Pb substituting for Cu in Cu2HgSiS2Te2 (C2) (1 in 8) was studied in PET-MAD-S 1.6 (machine-learned potential), where its substitution energy equals 0.57 eV. Nb substituting for Zr in ZrTa2AlC2 (P63/mmc) (1 in 8) was studied in HSE06 (remark: doubtful: it includes the strain energy of another functional's geometry), where its substitution energy equals 0.61 eV. Within r²SCAN, Cd incorporated on the Fe sublattice (next to 8 Fe) in Fe$_{11}$Si$_5$ (Pm$\bar{3}$m) (1 in every 22 substituted) is found to have a substitution energy of 2.79 eV. Within r²SCAN, Cu substituting for Co (site 2 of 2) in Co3NiAl4 (P4/mmm) (1 in 12) (remark: doubtful: it includes the strain energy of another functional's geometry) is found to have a substitution energy of 0.67 eV.